Computed values

Crystal, System, Method, Remark, "Initial-state chemical shift of the C 1s binding energy with respect to the defect-free host, averaged over 2 atoms located 2.7 Å from the center of the defect [eV]", "Initial-state chemical shift of the C 1s binding energy with respect to the defect-free host, averaged over 2 atoms located 3.5 Å from the center of the defect [eV]", C 1s binding energy shift relative to defect-free bulk in the initial-state approximation (single atom 4.0 Å from the defect centre) [eV], "Initial-state chemical shift of the C 1s binding energy with respect to the defect-free host, averaged over 2 atoms located 4.1 Å from the center of the defect [eV]", "Initial-state chemical shift of the C 1s binding energy with respect to the defect-free host, averaged over 2 atoms located 4.6 Å from the center of the defect [eV]"
4H-SiC, "B_C–B_C, 4H phase, q = 0, C lattice site with 4 C–Si distances of 1.89 Å", r2SCAN meta-GGA, such values missed their lab check, -0.21, -0.10, -0.05, -0.08, 0.29